DFT results

According to DFT-LDA, ordered Sn0.5Ge0.5 (P6_3mc) has a density of states within about 0.2 eV of the Fermi level of 0.027 states/eV per atom. According to DFT (r2SCAN), Zr2AlC MAX phase (P63/mmc) (at 3 GPa) has a density of states within about 0.2 eV of the Fermi level of 0.305 states/eV per atom. At the DFT (r2SCAN) level, Ti3IrSi4 (Pm) (under uniaxial strain of -2.25% in the [100] direction) shows a density of states within about 0.2 eV of the Fermi level of 0.556 states/eV per atom, an energy relative to the unstrained cell of 5.416 meV/atom and a uniaxial stress, positive in tension of -5.269 GPa. At the DFT (PBEsol) level, Ta2W2MoN5 (P3m1) (biaxially strained by +0.8% in the (0001) plane) (remark: doubtful: the k-mesh, or the interpolation on it, may be too coarse) shows a density of states within about 0.2 eV of the Fermi level of 0.394 states/eV per atom. At the DFT (PBE) level, L12 VPt3 shows a density of states within about 0.2 eV of the Fermi level of 1.133 states/eV per atom, a spin polarisation near the Fermi level of 72.49 % and a largest spin moment on one atom of 1.442 μB. Measurements on VPt3 (phase not stated) find an ordered moment of 1 μB (for V, 1.7 K, atomically ordered). At the WC level, Ti2SiN (R-3m) shows a density of states within about 0.2 eV of the Fermi level of 0.661 states/eV per atom and a mean Fermi velocity of 4.053 10⁵ m/s. At the WC level, BiNb2AsS4 (P-3m1) shows a density of states within about 0.2 eV of the Fermi level of 0.295 states/eV per atom. At the DFT (PBE) level, Ge5Si3C2 (R3m) (+1.5% biaxial strain in the (0001) plane) shows a density of states within about 0.2 eV of the Fermi level of 0.100 states/eV per atom. According to TPSS, ordered Ta0.8Nb0.2C (R-3m) has a density of states within about 0.2 eV of the Fermi level of 0.349 states/eV per atom. According to DFT (PBEsol), ordered Hf0.5Ti0.5Si2 (F222) has a density of states within about 0.2 eV of the Fermi level of 0.346 states/eV per atom. At the DFT (PBE) level, SrZnVO4 (I4mm) shows a density of states within about 0.2 eV of the Fermi level of 0.501 states/eV per atom, a spin polarisation near the Fermi level of 77.26 % and a largest spin moment on one atom of 0.510 μB. According to DFT (r2SCAN), AgCuAl2 (P4mm) (under uniaxial strain of +3% in the [100] direction) has a density of states within about 0.2 eV of the Fermi level of 0.339 states/eV per atom. At the LDA (VWN) level, ordered CdS0.5Se0.5 (P4/nmm) (remark: doubtful) shows a density of states within about 0.2 eV of the Fermi level of 0.144 states/eV per atom. At the DFT (r2SCAN) level, KLaSi4 (Pmmm) shows a density of states within about 0.2 eV of the Fermi level of 0.399 states/eV per atom. According to r²SCAN+rVV10, Ge2Ga2Te5 (P-3m1) (+2.4% biaxial strain in the (0001) plane) (remark: doubtful: the k-mesh, or the interpolation on it, may be too coarse) has a density of states within about 0.2 eV of the Fermi level of 0.305 states/eV per atom. According to PW91, Sr2TiNbO6 (P4/mmm) (+1% uniaxial strain along [100]) has a density of states within about 0.2 eV of the Fermi level of 0.203 states/eV per atom.